Task: estimate the PBEsol on HSE06 geometries result for a nearest-neighbor F_O–Al_Ti pair in rutile TiO₂ [No. 136] (charge -1, spin 1/2, about C1 symmetry, nucleus: Ti with 6 O at 1.88 to 2.06 Å, 2.89 Å from the atom with the most spin) (remark: hardly checked against measurements for such a metal; much of the isotropic part may be the PAW potential's error; the orbital term is left out, and may be large).
Answer: ⁴⁷Ti Fermi contact term a_iso 2.57 MHz

Q: What does r2SCAN on HSE06 geometries give for a nearest-neighbor Ti_Hf–Ca_Hf pair in monoclinic HfO₂ [No. 14] (charge -1, spin 1/2, about C1 symmetry, nucleus: Ti with 6 O at 1.84 to 2.16 Å, part of the defect, 2.78 Å from the atom with the most spin) (remark: transition-metal guests' couplings missed their lab check; this charge is never the stable one; in a test radical the isotropic part was over 25% off the all-electron value)?
A: The ⁴⁷Ti Fermi contact term a_iso is 3.02 MHz and the dipolar hyperfine constant T for ⁴⁷Ti (A∥ = a_iso + 2T) is 0.11 MHz.

Q: What does DD-PBE0 on HSE06 geometries give for a Tc_Ti center in tetragonal TiSrO₃ (charge 0, spin 3/2, about C1 symmetry, nucleus: Ti with 6 O at 1.88 to 2.05 Å, 3.9 Å from the atom with the most spin, mean of 3 alike) (remark: hardly checked against measurements for such a metal; some of the distortion may be the host's own)?
A: The ⁴⁷Ti Fermi contact term a_iso is 0.90 MHz and the dipolar hyperfine constant T for ⁴⁷Ti (A∥ = a_iso + 2T) is -0.07 MHz.

Q: What does PBEsol on HSE06 geometries give for a nearest-neighbor Oᵢ–Ti_Si pair in 4H-SiC (4H polytype, charge -1, spin 1/2, on the quasi-cubic site of Si, about Cs symmetry, nucleus: Ti with 1 O at 1.95 Å and 4 C at 2.03 to 2.08 Å, part of the defect and with the most spin) (remark: transition-metal guests' couplings missed their lab check; this charge is never the stable one; sensitive to the k-mesh; much of the isotropic part may be the PAW potential's error; rough, as it's sensitive to the k-mesh; the orbital term is left out, and may be large)?
A: The ⁴⁷Ti Fermi contact term a_iso is 0.94 MHz.